## AsBrTa, 2D form
PBEsol results
lattice constant a: 3.438 Å
mean distance to the nearest neighbour: 2.594 Å
height between the outermost atoms: 3.422 Å

## BiSbTe₃, 2D form
r2SCAN results
lattice constant a: 4.345 Å
lattice constant b: 7.545 Å
mean distance to the nearest neighbour: 3.018 Å
height between the outermost atoms: 7.480 Å

## GeO₈Sn₃ in Immm
PBEsol results
lattice constant a: 6.270 Å
lattice constant b: 6.630 Å
lattice constant c: 6.646 Å
density: 6.693 g/cm³
mean distance to the nearest neighbour: 1.969 Å

## BiMgSbSe₄ in C2/m, [100] axis strained uniaxially by +2%
PBE results
lattice constant a: 13.74 Å
lattice constant b: 4.052 Å
lattice constant c: 15.89 Å
density: 5.586 g/cm³
mean distance to the nearest neighbour: 2.705 Å
shortest distance from Se to its first shell of neighbours: 2.635 Å

## Br₃Cr, 2D form
PBEsol results
lattice constant a: 6.292 Å
mean distance to the nearest neighbour: 2.479 Å
height between the outermost atoms: 2.838 Å

## ZrSi3O8 in Fmm2, -3% uniaxial strain along [001]
PBE results
lattice constant a: 5.521 Å
lattice constant b: 13.21 Å
lattice constant c: 13.61 Å
density: 2.031 g/cm³
mean distance to the nearest neighbour: 1.647 Å
shortest distance from O to its first shell of neighbours: 1.614 Å

## AlCu₂Ni in Cmmm, -3% biaxial strain parallel to (010)
PBE results
lattice constant a: 4.932 Å
lattice constant b: 7.452 Å
lattice constant c: 2.635 Å
density: 7.298 g/cm³
mean distance to the nearest neighbour: 2.466 Å
shortest distance from Al to its first shell of neighbours: 2.466 Å

## GeO2 in Pa-3, at 3 GPa
PBEsol results
lattice constant a: 4.693 Å
density: 6.724 g/cm³
mean distance to the nearest neighbour: 1.918 Å
shortest distance from Ge to its first shell of neighbours: 1.918 Å
longest distance from Ge to its first shell of neighbours: 1.918 Å
change in volume: -1.128 %
expt.: GeO2 (tetragonal, P42/mnm) at ambient pressure: density = 6.239 g/cm³ (298 K)

## CuAu-ordered GaInSb₂
PBE results
lattice constant a: 4.540 Å
lattice constant c: 6.443 Å
density: 5.353 g/cm³
mean distance to the nearest neighbour: 2.754 Å

## HfSe₂Te₂Zr, 2D form, uniaxially strained by -1% along a shortest lattice vector
PBE results
lattice constant a: 3.790 Å
lattice constant b: 6.745 Å
mean distance to the nearest neighbour: 2.762 Å
height between the outermost atoms: 3.758 Å
shortest distance from Te to its first shell of neighbours: 2.907 Å
longest distance from Te to its first shell of neighbours: 2.908 Å

## Ag₂CrO₄Ti in Imma
PBE+U results
lattice constant a: 6.048 Å
lattice constant b: 10.57 Å
lattice constant c: 6.343 Å

## α-CsI₃Pb
PBEsol results
lattice constant a: 6.264 Å
density: 4.870 g/cm³
mean distance to the nearest neighbour: 3.391 Å
shortest distance from I to its first shell of neighbours: 3.132 Å
longest distance from I to its first shell of neighbours: 3.132 Å
expt.: a = 6.289 Å (cubic perovskite)

## Ag₉AuIn₂ in Cmmm, -1.2% biaxial strain parallel to (001)
PBE results
lattice constant a: 5.870 Å
lattice constant b: 17.62 Å
lattice constant c: 4.276 Å
density: 10.49 g/cm³
mean distance to the nearest neighbour: 2.907 Å
shortest distance from Au to its first shell of neighbours: 2.909 Å

## HfO₄W in I-4m2, at a pressure of 5 GPa
PBEsol results
lattice constant a: 3.993 Å
lattice constant c: 8.965 Å
density: 9.907 g/cm³
mean distance to the nearest neighbour: 2.001 Å
mean distance from the Hf site to its 6 nearest neighbours: 2.063 Å

## CGaMo₂ MAX phase
r2SCAN results
lattice constant a: 3.063 Å
lattice constant c: 13.07 Å
density: 8.557 g/cm³
mean distance to the nearest neighbour: 2.275 Å
shortest distance from Mo to its first shell of neighbours: 2.117 Å
longest distance from Mo to its first shell of neighbours: 2.117 Å
expt.: a = 3.01, c = 13.18 Å (MAX phase), density = 8.79 g/cm³ (theoretical density from lattice parameters)

## HfSiO4 in R-3m, +1.5% biaxial strain in the (0001) plane
PBE results
lattice constant a: 5.931 Å
lattice constant c: 27.89 Å
density: 3.173 g/cm³
mean distance to the nearest neighbour: 1.710 Å
shortest distance from O to its first shell of neighbours: 1.623 Å
longest distance from O to its first shell of neighbours: 1.937 Å
expt.: unstrained HfSiO4 (tetragonal, I41/amd): density = 7 g/cm³ (298 K)

## BGaNP in P-6m2, -2.4% biaxial strain parallel to (0001)
PBE+D3(BJ) results
lattice constant a: 3.122 Å
lattice constant c: 6.711 Å
density: 3.679 g/cm³
mean distance to the nearest neighbour: 1.803 Å
shortest distance from P to its first shell of neighbours: 1.803 Å
longest distance from P to its first shell of neighbours: 1.803 Å

## Hf₃Se₈Ti in C2/m
r²SCAN+D3(BJ) results
lattice constant a: 25.41 Å
lattice constant b: 3.701 Å
lattice constant c: 6.405 Å
density: 6.921 g/cm³
mean distance to the nearest neighbour: 2.623 Å
β of the conventional cell: 104.6 °

## Al₂LuO₆Y in P-3m1
r2SCAN results
lattice constant a: 3.414 Å
lattice constant c: 11.44 Å
density: 5.954 g/cm³
mean distance to the nearest neighbour: 1.927 Å
shortest distance from Lu to its first shell of neighbours: 2.224 Å
longest distance from Lu to its first shell of neighbours: 2.224 Å

## Cr₂NiO₆Pt in Cmmm
PBE+U results
lattice constant a: 7.332 Å
lattice constant b: 9.963 Å
lattice constant c: 3.031 Å

## AsBrInTl in Fmmm
PBE results
lattice constant a: 7.253 Å
lattice constant b: 11.23 Å
lattice constant c: 12.29 Å
density: 6.293 g/cm³
mean distance to the nearest neighbour: 2.908 Å
shortest distance from In to its first shell of neighbours: 2.674 Å

## Fe₂W in P6₃/mmc
PBEsol results
remark: doubtful
lattice constant a: 4.633 Å
lattice constant c: 7.665 Å
density: 13.78 g/cm³
mean distance to the nearest neighbour: 2.424 Å
shortest distance from W to its first shell of neighbours: 2.702 Å
longest distance from W to its first shell of neighbours: 2.874 Å
expt.: a = 4.73, c = 7.7 Å (MgZn2 type (C14))

## BaO₆SrTi₂ in Imm2, -1.5% biaxial strain parallel to (001)
PBEsol results
lattice constant a: 5.496 Å
lattice constant b: 7.726 Å
lattice constant c: 5.648 Å
density: 5.770 g/cm³
mean distance to the nearest neighbour: 2.053 Å
shortest distance from Ba to its first shell of neighbours: 2.726 Å

## NiRuSi₄ in R-3m
PBEsol results
lattice constant a: 3.866 Å
lattice constant c: 19.42 Å
density: 5.392 g/cm³
mean distance to the nearest neighbour: 2.355 Å

## Al₂FeMnSn₂ in P-4m2, -1.2% biaxial strain parallel to (001)
PBEsol results
lattice constant a: 4.029 Å
lattice constant c: 6.029 Å
density: 6.822 g/cm³
mean distance to the nearest neighbour: 2.570 Å
shortest distance from Sn to its first shell of neighbours: 2.687 Å
longest distance from Sn to its first shell of neighbours: 3.277 Å

## Fe₂O₇Rb₂Si₂ in P-31m
PBE+U results
lattice constant a: 5.272 Å
lattice constant c: 6.801 Å

## Mo in Im-3m, at a pressure of 5 GPa
PBE results
lattice constant a: 3.140 Å
density: 10.30 g/cm³
mean distance to the nearest neighbour: 2.719 Å
shortest distance from Mo to its first shell of neighbours: 2.719 Å
longest distance from Mo to its first shell of neighbours: 2.719 Å
change in volume: -1.845 %
expt.: Mo (bcc, Im-3m) at ambient pressure: a = 3.1 Å (298 K), density = 10.2 g/cm³ (298 K)

## NbS₃TeW in Pm
PBE+D3(BJ) results
lattice constant a: 5.740 Å
lattice constant b: 3.305 Å
lattice constant c: 12.31 Å
density: 7.117 g/cm³
mean distance to the nearest neighbour: 2.472 Å
β of the conventional cell: 90.08 °

## Cu3Ag3Sn2 in Pmm2, +2% biaxial strain in the (001) plane
PBEsol results
lattice constant a: 4.564 Å
lattice constant b: 5.925 Å
lattice constant c: 4.847 Å
density: 9.523 g/cm³
mean distance to the nearest neighbour: 2.757 Å
shortest distance from Ag to its first shell of neighbours: 2.778 Å

## Mg₇Ta in Fm-3m
PBE results
lattice constant a: 8.769 Å
density: 3.459 g/cm³
mean distance to the nearest neighbour: 3.100 Å

## 21R-CSi in R3m
LDA results
lattice constant a: 3.059 Å
lattice constant c: 52.52 Å
density: 3.286 g/cm³
mean distance to the nearest neighbour: 1.873 Å
shortest distance from Si to another atom: 1.872 Å
expt.: a = 3.073, c = 52.78 Å (21R); CSi (phase not stated): density = 3.2 g/cm³ (fiber)

## BiZr₃ in P6₃/mmc
r2SCAN results
lattice constant a: 6.347 Å
lattice constant c: 5.271 Å
density: 8.717 g/cm³
mean distance to the nearest neighbour: 3.134 Å